At the HSE level, V$_5$MoN$_6$ (P$\bar{6}$2m, #189) shows a calculated band gap of 0.00 eV.
At the SCAN+rVV10 level, ZrSnS$_3$Se (P3m1, #156) shows a calculated band gap of 0.98 eV.